Calculations on Ti substituting for Cr in MgCr3VS8 (R3m) (1 in 6) with DFT (r2SCAN) yield a lattice parameter a of 7.076 Å, a unit-cell parameter c of 16.93 Å, an average of the 6 shortest interatomic distances from the doping site of 2.450 Å and a volumetric strain based on volume per atom of 0.841 %.

With r²SCAN+D3(BJ), we obtain for Ca substituting for In (site 1 of 2) in γ-InSe (R3m) (1 in 14) a lattice parameter a of 4.037 Å, an average of the 4 shortest interatomic distances from the doping site of 2.884 Å and a volumetric strain based on volume per atom of 0.302 %.

Calculations on Y on the Mo site (site 2 of 2) in β′-molybdenum trioxide (1 in every 8 substituted) with DFT (PBEsol) yield a lattice parameter a of 7.713 Å, a lattice parameter b of 7.771 Å, a unit-cell parameter c of 11.04 Å, an average of the 6 shortest interatomic distances from the doping site of 2.189 Å and a volumetric strain based on volume per atom of 8.277 %.

Calculations on Sc4InSe6 (P21/m) with DFT (r2SCAN) yield a lattice parameter a of 3.901 Å, a lattice parameter b of 20.41 Å and a unit-cell parameter c of 6.775 Å.

Calculations on Te on the vanadium site in palmierite-type strontium orthovanadate (1 in every 4 substituted) with DFT (r2SCAN) yield a lattice parameter a of 5.764 Å, a unit-cell parameter c of 19.90 Å, an average of the 4 shortest interatomic distances from the doping site of 1.886 Å and a volumetric strain based on volume per atom of 4.454 %.

With hybrid DFT (HSE06), we obtain for Sc on the Ta site in orthorhombic lanthanum tantalate (1 in every 4 substituted) a lattice parameter a of 3.931 Å, a lattice parameter b of 14.51 Å, a unit-cell parameter c of 5.775 Å, an average of the 6 shortest interatomic distances from the doping site of 2.100 Å and a volumetric strain based on volume per atom of 0.206 %.

With DFT (r2SCAN), we obtain for LaAgIn5 (P4/mmm) a lattice parameter a of 4.874 Å and a unit-cell parameter c of 7.616 Å.

Calculations on Li on the Pt site in L12 MnPt3 (1 in every 24 substituted) with DFT (PBEsol) yield a lattice parameter a of 3.863 Å, an average of the 12 shortest interatomic distances from the doping site of 2.704 Å and a volumetric strain based on volume per atom of -0.698 %.

With DFT (r2SCAN), we obtain for Ag on the In site in hexagonal Hf6RuIn2 (#189) (1 in every 6 substituted) a lattice parameter a of 8.107 Å, a unit-cell parameter c of 3.334 Å, an average of the 11 shortest interatomic distances from the doping site of 3.074 Å and a volumetric strain based on volume per atom of -0.570 %.

Calculations on triclinic FeCl3 (ferric chloride) (#1) with r²SCAN+D3(BJ) yield a lattice parameter a of 3.687 Å, a lattice parameter b of 6.950 Å and a unit-cell parameter c of 9.255 Å.

With DFT (r2SCAN), we obtain for Bi on the Si site in orthorhombic CuInSiO4 (#74) (1 in every 6 substituted) a lattice parameter a of 5.895 Å, a lattice parameter b of 6.892 Å, a unit-cell parameter c of 7.926 Å, an average of the 4 shortest interatomic distances from the doping site of 2.272 Å and a volumetric strain based on volume per atom of 4.376 %.

Calculations on Pb on the Ag site in tetragonal ordered Ag2S0.5Se0.5 (#99) (1 in every 16 substituted) with DFT (r2SCAN) yield a lattice parameter a of 5.866 Å, a unit-cell parameter c of 4.129 Å, an average of the 6 shortest interatomic distances from the doping site of 3.013 Å and a volumetric strain based on volume per atom of 0.156 %.

Calculations on Cu on the Au site in orthorhombic HfZr2PtAu2Al3 (#38) (1 in every 8 substituted) with DFT (r2SCAN) yield a lattice parameter a of 4.103 Å, a lattice parameter b of 11.63 Å, a unit-cell parameter c of 6.769 Å, an average of the 9 shortest interatomic distances from the doping site of 2.736 Å and a volumetric strain based on volume per atom of -0.892 %.

With DFT (PBEsol), we obtain for P on the Ge site in orthorhombic GeCu2O4 (#70) (1 in every 4 substituted) (remark: not the ground state) a lattice parameter a of 7.822 Å, a lattice parameter b of 7.817 Å, a unit-cell parameter c of 9.930 Å, an average of the 4 shortest interatomic distances from the doping site of 1.560 Å and a volumetric strain based on volume per atom of -1.065 %.

Calculations on P substituting for Ga in delafossite CuGaO2 (R-3m) (25% P) with DFT (r2SCAN) yield a lattice parameter a of 3.037 Å, a unit-cell parameter c of 17.41 Å, an average of the 6 shortest interatomic distances from the doping site of 2.148 Å and a volumetric strain based on volume per atom of 6.795 %.

Calculations on SrIrSi (P4/nmm) with DFT (r2SCAN) yield a lattice parameter a of 4.093 Å, a unit-cell parameter c of 8.853 Å, a density of 6.896 g cm⁻³, a mean NN distance of 2.673 Å and a shortest interatomic distance d_min of 2.388 Å.

With hybrid DFT (HSE06), we obtain for Zn on the Ag site in cubic Ag3NbS4 (#215) (1 in every 12 substituted) a lattice parameter a of 6.105 Å, an average of the 4 shortest interatomic distances from the doping site of 2.374 Å and a volumetric strain based on volume per atom of -0.801 %.

With DFT (r2SCAN), we obtain for H substituting for O in Sr4Bi2O (P21/m) (1 in 4) a lattice parameter a of 7.089 Å, a lattice parameter b of 7.413 Å, a unit-cell parameter c of 9.825 Å, an average of the 4 shortest interatomic distances from the doping site of 2.461 Å and a volumetric strain based on volume per atom of -0.111 %.

With DFT (r2SCAN), we obtain for Br substituting for S (next to 1 Ag, 1 In and 2 Sb) in AgInSbS4 (Imma) (1 in 16) a lattice parameter a of 7.718 Å, a lattice parameter b of 7.693 Å, a unit-cell parameter c of 11.18 Å, an average of the 4 shortest interatomic distances from the doping site of 2.961 Å and a volumetric strain based on volume per atom of 2.160 %.

Calculations on monoclinic ZnIn2Se4 (zinc indium selenide) (#8) with rev-vdW-DF2 yield a lattice parameter a of 7.054 Å, a lattice parameter b of 4.073 Å, a unit-cell parameter c of 13.24 Å, a density of 5.421 g cm⁻³, a mean NN distance of 2.587 Å and an average bond length from Se to its 3 closest atoms of 2.637 Å. When ZnIn2Se4 (defect chalcopyrite, I-4) is measured, the density is 5.44 g/cm³.

With DFT (PBEsol), we obtain for Ti3Co3Ge2Si (P-62m) a lattice parameter a of 6.078 Å and a unit-cell parameter c of 3.658 Å.

Calculations on Cd2HgSSe2 (Cmc21) with hybrid DFT (HSE06) yield a lattice parameter a of 12.88 Å, a lattice parameter b of 7.434 Å, a unit-cell parameter c of 7.004 Å, a density of 6.095 g cm⁻³, a mean NN distance of 2.589 Å and a shortest interatomic distance d_min of 2.549 Å.

Calculations on La2AgBi (P4/mmm) with DFT (r2SCAN) yield a lattice parameter a of 5.370 Å and a unit-cell parameter c of 4.194 Å.

Calculations on Nb substituting for Sc (site 2 of 3) in Sc5Ru4Rh (P4/mmm) (1 in 20) with DFT (r2SCAN) yield a lattice parameter a of 3.195 Å, a unit-cell parameter c of 15.95 Å, an average of the 8 shortest interatomic distances from the doping site of 2.710 Å and a volumetric strain based on volume per atom of -0.224 %.